DFT results

compound	space group	case	functional	remark	result
AsAl3B2N6	P3m1	-	r2SCAN+rVV10	doubtful	DOS near E_F (about ±0.4 eV) 0.229 states/eV per atom
TiVS2Se2	P3m1	-	optB88-vdW	-	DOS near E_F (about ±0.4 eV) 0.443 states/eV per atom; spin polarization near E_F -10.88 %; max. atomic spin moment m_s 0.925 μ_B
Hg2Re2O7	Fd-3m	-	DFT-PBEsol	-	DOS near E_F (about ±0.4 eV) 0.581 states/eV per atom; spin polarization near E_F -0.47 %; max. atomic spin moment m_s 0.387 μ_B
NbPt3S6Se2	P2/m	under 4 GPa pressure	DFT (LDA)	doubtful	DOS near E_F (about ±0.4 eV) 0.376 states/eV per atom
HfZrNb2O8	Pm	-	DFT-PBE	doubtful	DOS near E_F (about ±0.4 eV) 0.448 states/eV per atom
CsK2	P63/mmc	-1% biaxial strain in the (0001) plane	DFT-PBEsol	-	DOS near E_F (about ±0.4 eV) 0.689 states/eV per atom; average in-plane stress (tensile positive) -0.155 GPa
W2SeO9	P4/mmm	same cell size and shape as W2MoO9	DFT-PBE	doubtful: the average over energy may be far from the value at the Fermi level itself, and can even change the other way	DOS near E_F (about ±0.4 eV) 0.355 states/eV per atom
AuPd9In2	Cmmm	under 6 GPa pressure	DFT-r2SCAN	doubtful	DOS near E_F (about ±0.4 eV) 0.701 states/eV per atom
InBN2	R3	same cell size and shape as ScBN2	DFT-PBE	doubtful	DOS near E_F (about ±0.4 eV) 0.102 states/eV per atom
Co3NiSi4	P2_1	+1.5% equibiaxial strain in (100)	PBE+rVV10L	doubtful: the average over energy may be far from the value at the Fermi level itself, and can even change the other way	DOS near E_F (about ±0.4 eV) 0.380 states/eV per atom
CoCuAl	Pm	at 5 GPa	DFT-PBE	-	DOS near E_F (about ±0.4 eV) 0.808 states/eV per atom; spin polarization near E_F -37.34 %; max. atomic spin moment m_s 0.947 μ_B
δ-molybdenum mononitride	P6_3mc	-1.5% equibiaxial strain in (0001)	DFT-r2SCAN	-	DOS near E_F (about ±0.4 eV) 0.378 states/eV per atom; elastic strain energy 9.495 meV atom⁻¹; average in-plane stress (tensile positive) -9.882 GPa
RuIr3O8	R-3	-2.4% (0001) biaxial strain, out-of-plane dimension fixed	AM05	doubtful	DOS near E_F (about ±0.4 eV) 0.551 states/eV per atom
WC2	P6_3/mmc	same cell size and shape as WB2	DFT-PBE	-	DOS near E_F (about ±0.4 eV) 0.476 states/eV per atom
Si8C3Ge5	Cm	-	PBE+D3(BJ)	-	DOS near E_F (about ±0.4 eV) 0.149 states/eV per atom
Hf3W3Si2C4	P3m1	same cell size and shape as Hf3W3Al2C4	DFT-PBEsol	-	DOS near E_F (about ±0.4 eV) 0.459 states/eV per atom
Ti4FeS8	C2/m	under 2.5 GPa pressure	GFN1-xTB (tight binding)	doubtful: it relaxed to a cell whose proportions differ from the given one's by over 8%	DOS near E_F (about ±0.4 eV) 1.780 states/eV per atom
PtNi6	C2/m	magnetic ordering: ferromagnetic	DFT-r2SCAN	-	DOS near E_F (about ±0.4 eV) 1.132 states/eV per atom; spin polarization near E_F -72.87 %; max. atomic spin moment m_s 0.767 μ_B
TaCoAl10	R-3	-2.4% biaxial strain in the (0001) plane, other dimensions held	WC	-	DOS near E_F (about ±0.4 eV) 0.342 states/eV per atom
WSb2	Fdd2	-	DFT (LDA)	-	DOS near E_F (about ±0.4 eV) 0.632 states/eV per atom
LaC6	P63/mmc	-	PBE+D3(BJ)	-	DOS near E_F (about ±0.4 eV) 0.223 states/eV per atom
Hf3VCN3	Amm2	AFM, alternating (100) planes	DFT-PBE	-	DOS near E_F (about ±0.4 eV) 0.398 states/eV per atom; max. atomic spin moment m_s 0.555 μ_B; relative energy vs. FM start 24.96 meV per V atom
Ti4CN3	Pmmm	under 12 GPa pressure	DFT-PBEsol	-	DOS near E_F (about ±0.4 eV) 0.341 states/eV per atom
NbSSe	P-3m1	ordered, space group P-3m1, 10% unlike pairs	DFT-PBE	doubtful	DOS near E_F (about ±0.4 eV) 0.679 states/eV per atom